Simulation summary

Q: What does the free ion's multiplets give for EuRbO2 (R-3m, no. 166)?
A: The 300 K effective moment of the f-block ion in the free-ion limit is 3.1 μ_B.

Q: What does the free ion's multiplets give for SmAl2Sn2 (P-3m1)?
A: The 300 K effective moment of the f-block ion in the free-ion limit is 1.6 μ_B.

Q: What does the free ion's multiplets give for EuRbAs2O7 (R3, no. 146)?
A: The 300 K effective moment of the f-block ion in the free-ion limit is 3.1 μ_B.

Q: What does the free ion's multiplets give for Tm2Ba3O6 (R-3c, no. 167)?
A: The 300 K effective moment of the f-block ion in the free-ion limit is 7.6 μ_B.

Task: estimate the the free ion's multiplets result for EuLiCl3 (R3c, no. 161).
Answer: 300 K effective moment of the f-block ion in the free-ion limit 7.9 μ_B

Q: What does the free ion's multiplets give for EuBiB2O6 (R-3, no. 148)?
A: The 300 K effective moment of the f-block ion in the free-ion limit is 3.1 μ_B.

Task: estimate the the free ion's multiplets result for NaEuTi2O6 (Cm).
Answer: 300 K effective moment of the f-block ion in the free-ion limit 3.1 μ_B

Task: estimate the the free ion's multiplets result for BiEu3O6 (R3, no. 146).
Answer: 300 K effective moment of the f-block ion in the free-ion limit 3.1 μ_B

Task: estimate the the free ion's multiplets result for scheelite-type europium arsenate.
Answer: 300 K effective moment of the f-block ion in the free-ion limit 3.1 μ_B

Q: What does the free ion's multiplets give for cubic cesium europium chloride?
A: The 300 K effective moment of the f-block ion in the free-ion limit is 7.9 μ_B.

Q: What does the free ion's multiplets give for HfEu2O5 (Imm2, no. 44)?
A: The 300 K effective moment of the f-block ion in the free-ion limit is 3.1 μ_B.

Q: What does the free ion's multiplets give for BiCmBr6 (R3)?
A: The 300 K effective moment of the f-block ion in the free-ion limit is 7.7 μ_B.

Task: estimate the the free ion's multiplets result for ReSm3C (Pmmm, no. 47).
Answer: 300 K effective moment of the f-block ion in the free-ion limit 1.6 μ_B

Q: What does the free ion's multiplets give for EuTe (F-43m)?
A: The 300 K effective moment of the f-block ion in the free-ion limit is 7.9 μ_B.

Task: estimate the the free ion's multiplets result for WUC2 (Pnma, no. 62).
Answer: 300 K effective moment of the f-block ion in the free-ion limit 3.7 μ_B

Task: estimate the the free ion's multiplets result for cubic perovskite YbCsF3 (Pm-3m, no. 221).
Answer: 300 K effective moment of the f-block ion in the free-ion limit 0.00 μ_B